Calculated properties

According to transition-state theory on HSE06-D3(BJ)//r2SCAN+rVV10, the reaction O-H* + SiMe2Cl2 → O-SiMe2Cl* + HCl (first ligand exchange) on α-cristobalite SiO2(101) with 4.9 single silanols per nm² (1.63 nm² cell) (remark: r2SCAN+rVV10 missed its lab check on barriers) has a log10(k/s⁻¹) from the adsorbed state at 300 °C of 3.8 and a log10(k/s⁻¹) from the adsorbed state at 400 °C of 5.1.
At the transition-state theory on HSE06-D3(BJ)//r2SCAN+rVV10 level, the reaction N-H* + SiH3(NsBu2) → N-SiH3* + HNsBu2 (first ligand exchange; NsBu2 = di-sec-butylamido) on (0001) surface of β-Si3N4 covered with NH2 (6.0 nm⁻²) and NH (6.0 nm⁻²) (1.50 nm² cell) (remark: r2SCAN+rVV10 missed its lab check on barriers) shows a log10(k/s⁻¹) from the adsorbed state at 100 °C of -4.7, a log10(k/s⁻¹) from the adsorbed state at 200 °C of -1.1, a log10(k/s⁻¹) from the adsorbed state at 300 °C of 1.2 and a log10(k/s⁻¹) from the adsorbed state at 400 °C of 2.9.